First-principles data

silanol-terminated SiO$_2$ (α-cristobalite, (101) face) with 4.9 single ≡Si–OH sites per nm², C atom (in a molecule with no bond to the surface; bonded to 2 H, N and C) of intact adsorbed BuNH2, adsorbed at a surface density of 0.61 × 10¹⁴ per cm² by HSE06 ΔSCF on r²SCAN+rVV10 geometries (remark: its lab check passed, but had no case like this) -> C 1s XPS binding energy referred to the vacuum level of the surface before adsorption and calibrated to a single measured peak 291.35 eV